## 2H-MoS2 (P63/mmc) with Re on 4.17% of the Mo sites (7.7×10²⁰ cm⁻³), bulk layered crystal, periodic array of neutral dopants, at the undoped r2SCAN+rVV10 lattice, no spin-orbit coupling
HSE06 on r²SCAN+rVV10 geometries results
remark: not checked against measurements
mean energy of the Re d level in the conduction band relative to the VBM: 1.77 eV
lower edge of the Re d level in the conduction band relative to the VBM: 1.71 eV
upper edge of the Re d level in the conduction band relative to the VBM: 1.83 eV
occupancy of the Re d level in the conduction band: 0.0 %
Re contribution to the Re d-derived level in the conduction band: 27 %